| formula | space group | case | functional | remark | result |
|---|---|---|---|---|---|
| rhombohedral perovskite lanthanum aluminum oxide | - | N substitutional on O, N↑ − N↓ equivalent to 0 μB at q = +3 and 1 μB at q = +2, higher-lying local minimum at q = +3 | r2SCAN | one charge is never the lowest (negative U); one charge would lose its carrier to a band; one vibration describes it poorly; such values missed their lab check | effective phonon energy ħΩ in charge state +3, along the +3/+2 configuration coordinate 47 meV; effective phonon energy ħΩ in charge state +2, along the +3/+2 configuration coordinate 35 meV |
| monoclinic ZrO2 | P21/c | Ba on Zr's site, net spin 2 μB at charge +2 and 1 μB at charge +1 | HSE06 | the same atoms are lower as another defect; such values missed their lab check | effective phonon energy ħΩ in charge state +2, along the +2/+1 configuration coordinate 32 meV; Franck–Condon energy E_FC in final charge state +1, from the ground-state geometry of initial charge state +2 1.44 eV; Huang–Rhys factor S for relaxation in charge state +1 from the geometry of charge state +2 35; effective phonon energy ħΩ in charge state +1, along the +2/+1 configuration coordinate 37 meV |
| o-hafnium dioxide | Pca2_1, orthorhombic | Mg substitutional on Hf, N↑ − N↓ equivalent to 1 μB at q = +1 and 0 μB at q = 0, higher-lying local minimum at q = 0 | r2SCAN | the same atoms are lower as another defect; such values missed their lab check | effective phonon energy ħΩ in charge state +1, along the +1/0 configuration coordinate 28 meV; Franck–Condon energy E_FC in final charge state 0, from the ground-state geometry of initial charge state +1 1.18 eV; Huang–Rhys factor S for relaxation in charge state 0 from the geometry of charge state +1 28; effective phonon energy ħΩ in charge state 0, along the +1/0 configuration coordinate 37 meV; emission bandwidth at 0 K for electron capture by a center of charge +1 0.57 eV |
| HfZrO4 | Pc | Sr on Hf's site, net spin 1 μB at charge +1 and 0 μB at charge 0 | HSE06 | the same atoms are lower as another defect; such values missed their lab check | effective phonon energy ħΩ in charge state +1, along the +1/0 configuration coordinate 33 meV; Franck–Condon energy E_FC in final charge state 0, from the ground-state geometry of initial charge state +1 1.48 eV; Huang–Rhys factor S for relaxation in charge state 0 from the geometry of charge state +1 38; effective phonon energy ħΩ in charge state 0, along the +1/0 configuration coordinate 35 meV; emission bandwidth at 0 K for electron capture by a center of charge +1 0.63 eV |
| ZB gallium(III) arsenide | - | Ga vacancy defect complexed with an As antisite on the Ga site, N↑ − N↓ equivalent to 2 μB at q = +1 and 1 μB at q = 0 | DD-r2SCAN | the same atoms are lower as another defect; the spin is unsure; such values missed their lab check | effective phonon energy ħΩ in charge state +1, along the +1/0 configuration coordinate 10 meV; Franck–Condon energy E_FC in final charge state 0, from the ground-state geometry of initial charge state +1 0.15 eV; Huang–Rhys factor S for relaxation in charge state 0 from the geometry of charge state +1 11; effective phonon energy ħΩ in charge state 0, along the +1/0 configuration coordinate 12 meV |
| bixbyite indium sesquioxide | - | H at an interstitial site complexed with a Zn substitutional on In, 6-fold O-coordinated In site, mean distance 2.19 Å, total magnetic moment 1 μB for q = +1 and 0 μB for q = 0, metastable configuration for q = 0 | HSE06 | such values missed their lab check | effective phonon energy ħΩ in charge state +1, along the +1/0 configuration coordinate 25 meV; Franck–Condon energy E_FC in final charge state 0, from the ground-state geometry of initial charge state +1 1.16 eV; Huang–Rhys factor S for relaxation in charge state 0 from the geometry of charge state +1 34; effective phonon energy ħΩ in charge state 0, along the +1/0 configuration coordinate 30 meV; emission bandwidth at 0 K for electron capture by a center of charge +1 0.49 eV |
| alpha-Al2O3 | R-3c | Mg on Al's site, net spin 1 μB at charge 0 and 0 μB at charge -1 | HSE06 | such values missed their lab check | effective phonon energy ħΩ in charge state 0, along the 0/-1 configuration coordinate 54 meV; Franck–Condon energy E_FC in final charge state -1, from the ground-state geometry of initial charge state 0 1.51 eV; Huang–Rhys factor S for relaxation in charge state -1 from the geometry of charge state 0 21; effective phonon energy ħΩ in charge state -1, along the 0/-1 configuration coordinate 64 meV; emission bandwidth at 0 K for electron capture by a center of charge 0 0.81 eV |